Simulation summary

Q: What does PET-OMAD-S (machine-learned potential) give for tetragonal Ti3Ir2Pt (P4/mmm)?
A: The formation energy is -0.9 eV per atom.

Task: estimate the r2SCAN meta-GGA result for tetragonal Li2ClBr (P-4m2) (pressure: 0.5 GPa).
Answer: lattice constant a 3.985 Å, lattice constant c 5.586 Å, density 2.419 g/cm³, mean distance to the nearest neighbour 2.404 Å, shortest distance from Br to its first shell of neighbours 2.496 Å and longest distance from Br to its first shell of neighbours 2.496 Å

Q: What does vdW-DF give for tetragonal Pt3ZnGa2 (P4/mmm)?
A: The density of states within about 0.2 eV of the Fermi level is 0.290 states/eV per atom.

Task: estimate the PET-OMat-S (machine-learned potential) result for hexagonal Ta6Ge2P (P-62m).
Answer: lowest optical phonon at the zone centre (negative if imaginary) 49.26 cm⁻¹